| Compound | Case | Method | Remark | Result |
|---|---|---|---|---|
| amorphous Ga-Zn oxide (Ga:Zn = 1:1) | Ga atom (bonded to 4 O; 3.20 Å from the defect) at an O vacancy holding two H (charge +2; as one H on metal and a hydroxyl; the missing O was bonded to 2 Ga and 1 Zn; nearest metals Zn at 1.7 Å, Ga at 1.8 Å, Ga at 3.0 Å, Ga at 3.1 Å and Ga at 3.6 Å) | LAK on r2SCAN geometries | such values missed their lab check; a learned potential made the glass; includes a lasting rearrangement of the glass | ⁷¹Ga quadrupolar coupling constant C_Q -9.4 MHz |
| alpha-Al₂O₃ | Y incorporated on the Al sublattice paired with Zr incorporated on the Al sublattice (YAl–ZrAl), charge 0, spin 1/2, about C3 symmetry, nucleus: Zr with 6 O at 2.05 to 2.16 Å, part of the defect and with the most spin | r2SCAN on HSE06 geometries | - | net spin within the atom's Voronoi cell 0.583 electrons |
| H diffusion toward the bulk at the Rh(100) surface | surface-to-subsurface absorption (depth ≤2.15 Å) of the weakest-bound H from a 15.5 nm⁻² layer (9 per cell), most stable site to most stable site, other adatoms kept on the surface, no tunneling correction | r2SCAN+rVV10 + harmonic transition-state theory on rescaled rev-vdW-DF2 geometries and vibrations | not checked against measurements | lg(k/s⁻¹) at 200 °C 3.3; lg(k/s⁻¹) at 300 °C 5.0; lg(k/s⁻¹) at 400 °C 6.2 |
| In dangling bond (backed by two P and one O) with added OH near the interface of HfO2 on In-terminated InP(001) | 1.0 Å inside InP from interface 2, where its bottom cation-terminated (001) surface meets HfO₂ | HISS | one site in one model; the site was built around H, so may be tight; a lower structure may be missing; the passivant also bonds to other atoms; its depth differs with its charge; not checked against measurements | binding energy (positive if bound) relative to a free OH radical, Fermi level at the VBM of InP 1.59 eV; energy to remove the bound OH as a free radical, with EF at mid-gap of InP 2.44 eV; binding energy (bound if positive) w.r.t. the free OH radical, n-type limit with EF at the CBM of InP 3.29 eV |